First-principles data

With SOGGA, we obtain for substitutional oxygen on the carbon site (O<sub>C</sub>) (site 1 of 2) in TaNb<sub>2</sub>CN<sub>2</sub> [P3m1] (site fraction 1/8) an electronic DOS in a window of about ±0.4 eV centered on the Fermi energy of 0.302 states/eV per atom. Calculations on a neutral molybdenum-on-tungsten antisite (Mo<sub>W</sub>) (site 1 of 3) in W<sub>7</sub>Mo [R-3m] (32 atoms/cell) with DFT (r2SCAN) yield an electronic DOS in a window of about ±0.4 eV centered on the Fermi energy of 0.445 states/eV per atom. With r2SCAN+SOC, we obtain for ScRh4Ga3 [R-3m] an electronic DOS in a window of about ±0.4 eV centered on the Fermi energy of 0.314 states/eV per atom. Calculations on substitutional silver on the gold site (Ag<sub>Au</sub>) in BaMgAu<sub>2</sub>Ga [I-4m2] (site fraction 1/10) with DFT (r2SCAN) yield an electronic DOS in a window of about ±0.4 eV centered on the Fermi energy of 0.512 states/eV per atom. With DFT (r2SCAN), we obtain for substitutional silver on the zirconium site (Ag<sub>Zr</sub>) in ZrS [P4/nmm] (site fraction 1/16) an electronic DOS in a window of about ±0.4 eV centered on the Fermi energy of 0.512 states/eV per atom. Calculations on substitutional molybdenum on the tantalum site (Mo<sub>Ta</sub>) in Ti<sub>3</sub>Ta<sub>2</sub>C<sub>4</sub> [C2/m] (site fraction 1/6) with r2SCAN+SOC yield an electronic DOS in a window of about ±0.4 eV centered on the Fermi energy of 0.322 states/eV per atom. Calculations on Sr<sub>2</sub>Pt<sub>3</sub>AuAs<sub>4</sub> [P-4m2] with OFR2 yield an electronic DOS in a window of about ±0.4 eV centered on the Fermi energy of 0.393 states/eV per atom. With r2SCAN+D3(BJ)-ATM, we obtain for substitutional zinc on the aluminum site (Zn<sub>Al</sub>) (site 2 of 8) in Zr<sub>3</sub>NbAl<sub>12</sub> [P4mm] (site fraction 1/24) an electronic DOS in a window of about ±0.4 eV centered on the Fermi energy of 0.270 states/eV per atom. With SG4, we obtain for Ag substituting for Pd in ZrRhPdAu [Pmmm] (1 in 8) an electronic DOS in a window of about ±0.4 eV centered on the Fermi energy of 0.559 states/eV per atom. Calculations on substitutional titanium on the niobium site (Ti<sub>Nb</sub>) in Nb<sub>3</sub>Mo<sub>5</sub> [Im-3m] (site fraction 1/12) with r2SCAN+SOC yield an electronic DOS in a window of about ±0.4 eV centered on the Fermi energy of 0.579 states/eV per atom. Calculations on substitutional tin on the germanium site (Sn<sub>Ge</sub>) in MnGaGe [P4/nmm] (site fraction 1/8) with DFT (PBEsol) yield an electronic DOS in a window of about ±0.4 eV centered on the Fermi energy of 0.583 states/eV per atom, a spin polarization near the Fermi level of -37.06 %, a net spin magnetisation per cell of 13.67 μ_B and a largest local magnetic moment (spin contribution) of 1.841 μ_B. With SCAN+rVV10, we obtain for substitutional silicon on the aluminum site (Si<sub>Al</sub>) in Ta<sub>6</sub>AlGe [Pm-3] (site fraction 1/4) an electronic DOS in a window of about ±0.4 eV centered on the Fermi energy of 0.951 states/eV per atom. With DFT (r2SCAN), we obtain for KLaTa2O6 [Fm-3m] an electronic DOS in a window of about ±0.4 eV centered on the Fermi energy of 0.290 states/eV per atom. Calculations on La5GeSe4 [I4/m] with OFR2 yield an electronic DOS in a window of about ±0.4 eV centered on the Fermi energy of 0.505 states/eV per atom. With HSEsol, we obtain for a neutral vacancy on the nickel sublattice (V<sub>Ni</sub>) in Rh<sub>2</sub>NiGa<sub>3</sub> [P4/mmm] (24 atoms/cell) an electronic DOS in a window of about ±0.4 eV centered on the Fermi energy of 0.282 states/eV per atom. With hybrid DFT (HSE06), we obtain for substitutional oxygen on the nitrogen site (O<sub>N</sub>) (next to 6 Ta) in Ta<sub>2</sub>Nb<sub>2</sub>CN<sub>3</sub> [P-3m1] (doped with 8.33% oxygen) an electronic DOS in a window of about ±0.4 eV centered on the Fermi energy of 0.266 states/eV per atom. With hybrid DFT (HSE06), we obtain for a neutral vacancy on the tin sublattice (V<sub>Sn</sub>) (3-fold site) in Ca<sub>3</sub>Pd<sub>2</sub>Sn<sub>3</sub> [P-1] (32 atoms/cell) an electronic DOS in a window of about ±0.4 eV centered on the Fermi energy of 0.335 states/eV per atom. Calculations on a neutral Al vacancy (next to 2 Ag, 8 Al and 2 Cu) in TiAgCuAl9 [P4mm] (24-atom cell) with mBEEF yield an electronic DOS in a window of about ±0.4 eV centered on the Fermi energy of 0.401 states/eV per atom. With DFT (LDA), we obtain for a neutral vacancy on the silver sublattice (V<sub>Ag</sub>) (site 1 of 2) in Ag<sub>4</sub>GeSb<sub>3</sub>Te<sub>8</sub> [R-3m] (32 atoms/cell) an electronic DOS in a window of about ±0.4 eV centered on the Fermi energy of 0.360 states/eV per atom. Calculations on substitutional silicon on the arsenic site (Si<sub>As</sub>) (site 2 of 2) in Nb<sub>4</sub>AsP<sub>3</sub> [Cm] (site fraction 1/4) with hybrid DFT (HSE06) yield an electronic DOS in a window of about ±0.4 eV centered on the Fermi energy of 0.205 states/eV per atom. Calculations on substitutional germanium on the aluminum site (Ge<sub>Al</sub>) in B20 PdAl (site fraction 1/16) with hybrid DFT (HSE06) yield an electronic DOS in a window of about ±0.4 eV centered on the Fermi energy of 0.179 states/eV per atom. Calculations on famatinite-type Cu<sub>3</sub>AsSe<sub>4</sub> with rev-vdW-DF2 yield an electronic DOS in a window of about ±0.4 eV centered on the Fermi energy of 0.487 states/eV per atom. With DFT (PBEsol), we obtain for a neutral vacancy on the indium sublattice (V<sub>In</sub>) (next to 3 In and 6 Ni) in RhNi<sub>5</sub>In<sub>3</sub>Sn<sub>3</sub> [Pmm2] (24 atoms/cell) an electronic DOS in a window of about ±0.4 eV centered on the Fermi energy of 0.535 states/eV per atom. With hybrid DFT (HSE06), we obtain for a neutral vacancy on the copper sublattice (V<sub>Cu</sub>) (site 2 of 2) in Cu<sub>2</sub>GeSe<sub>3</sub> [P31m] (36 atoms/cell) an electronic DOS in a window of about ±0.4 eV centered on the Fermi energy of 0.222 states/eV per atom. Calculations on Hg substituting for In (6-fold site) in MgSnIn4S8 [R3m] (1 in 8) with N12 yield an electronic DOS in a window of about ±0.4 eV centered on the Fermi energy of 0.153 states/eV per atom. With DFT (PBEsol), we obtain for a neutral gallium-on-lanthanum antisite (Ga<sub>La</sub>) in SrLaGa<sub>2</sub> [P-1] (32 atoms/cell) an electronic DOS in a window of about ±0.4 eV centered on the Fermi energy of 0.750 states/eV per atom. Calculations on Ba2RuRhGe2 [P-4m2] with rev-vdW-DF2 yield an electronic DOS in a window of about ±0.4 eV centered on the Fermi energy of 0.571 states/eV per atom. Calculations on substitutional chlorine on the selenium site (Cl<sub>Se</sub>) (site 2 of 2) in La<sub>6</sub>IrP<sub>2</sub>Se<sub>3</sub> [P-1] (site fraction 1/9) with SG4 yield an electronic DOS in a window of about ±0.4 eV centered on the Fermi energy of 0.519 states/eV per atom. Calculations on Sc substituting for Ti in Ti2Mo2Ru [I4/mmm] (1 in 10) with hybrid DFT (HSE06) yield an electronic DOS in a window of about ±0.4 eV centered on the Fermi energy of 0.472 states/eV per atom. With hybrid DFT (HSE06), we obtain for a neutral vacancy on the platinum sublattice (V<sub>Pt</sub>) in Mo<sub>6</sub>PtAg [Pm-3] (32 atoms/cell) an electronic DOS in a window of about ±0.4 eV centered on the Fermi energy of 0.660 states/eV per atom. Calculations on Ti<sub>4</sub>V<sub>2</sub>PdAu [Pm] with DFT (r2SCAN) yield an electronic DOS in a window of about ±0.4 eV centered on the Fermi energy of 0.937 states/eV per atom and a formation energy referenced to the Ama2 phases of Ti<sub>2</sub>VAu and Ti<sub>2</sub>VPd of -0.148 meV/atom. Calculations on substitutional hafnium on the titanium site (Hf<sub>Ti</sub>) in Ti<sub>3</sub>Se<sub>4</sub> [P6<sub>3</sub>/m] (site fraction 1/12) with DFT (r2SCAN) (remark: doubtful: the average over energy may be far from the value at the Fermi level itself, and can even change the other way) yield an electronic DOS in a window of about ±0.4 eV centered on the Fermi energy of 0.588 states/eV per atom.